Computed values

| Compound | Case | Theory | Remark | Result |
|---|---|---|---|---|
| an O vacancy holding one H in amorphous In-Ga-Zn oxide (In:Ga:Zn = 1:1:4) | mean over sites | HSE06 (relaxed in HSE06) | a learned potential made the glass; not checked against measurements | energy change per H on filling the vacancy from H2 gas (negative if energy is released), charge state 0 when empty and +1 when filled, EF = EC -0.27 eV; energy change per H on filling the vacancy from H2 gas (negative if energy is released), charge state +2 when empty and +1 when filled, EF = EC -0.79 eV |
| CH3I* dissociation to CH3* + I* on the NiSi(111) surface exposing both Ni and Si | - | RPBE//rev-vdW-DF2 | - | intrinsic activation energy of the surface step, from the adsorbed reactant 0.76 eV; ETS relative to the gas-phase reactant 0.72 eV |
| α-cristobalite SiO2 cut along the (101) plane and hydroxylated to 4.9 Q³ Si–OH groups per nm² | etch step (*O)3Si(CF3) + HF(g) + H2O(g) → (*O)2SiF(CF3) + *OH + H2O(g) (HF breaking the Si-O back bond, with H2O as the proton's relay), supercell cross-section 1.63 nm² | HSE06-D3(BJ)//r²SCAN+rVV10 | r2SCAN+rVV10 missed its lab check on barriers; a lower path may exist; the product is barely a minimum; the saddle may be that of another motion | reverse barrier from the adsorbed products 0.02 eV |
| ZrO2:Fe (Pca2₁, 6.25% cation-site substitution, 1.56% of O sites vacant for charge balance) | stress-free, single Zr30Fe2O63 special quasirandom structure, collective polarization reversal through the Pbcm intermediate with oxygen crossing the cation planes | DFT (PBEsol) | the same calculation in r2SCAN+rVV10 missed its lab check; real films switch at far lower fields | intrinsic coercive field from max. dE/dP along the path, forward switching 13.2 MV/cm; backward intrinsic coercive field (maximum-slope estimate from the switching path) 12.7 MV/cm |
| amorphous In-Ga-Zn oxide (In:Ga:Zn = 3:2:1) | O atom (bonded to 2 In and 1 Zn at 1.94 to 2.10 Å), defect-free, quenched sample 2 | DFT (r2SCAN) | such values missed their lab check; a learned potential made the glass | ¹⁷O quadrupole coupling constant (C_Q) 5.32 MHz; asymmetry parameter of the nuclear quadrupole interaction 0.57 |
| bare GaAs(110) | O atom (bonded to H and C) of intact adsorbed acetic acid, coverage 0.74 per nm² | r²SCAN ΔSCF on r²SCAN+rVV10 geometries | not checked against measurements | initial-state part of the O 1s shift (relative to O bonded to H and C in gaseous AcOH) 1.25 eV |
| interstitial H near the interface of Hf0.5Zr0.5O2/SiO2 on Si(001) | 2.8 Å into the amorphous SiO2 from interface 3, the second interface of SiO2 with Hf0.5Zr0.5O2, bonded to 1 O at charge +1, bonded to 1 Si at charge -1 | hybrid DFT (HSE06) | one site in one model | integrated spin density in charge state +1 0.00 Bohr magnetons; closest-neighbor bond length of the H atom, to O, charge state +1 0.975 angstrom; intrinsic atomic orbital (IAO) partial charge of H in charge state +1 0.40 e |
| reaction Ru(tmm)(CO)3(g) + 6 Al(C2H5)3(g) → RuAl6(s) + CH3C(CH2)CH3(g) + 10 C2H4(g) + 8 C2H6(g) + 3 CO(g) | tmm: trimethylenemethane | ωB97M(2) with measured sublimation enthalpies and rev-vdW-DF2's formation energy of the solid | the same calculation in ωB97M-V missed its lab check | heat of reaction at 298 K (ΔH) 1.63 eV |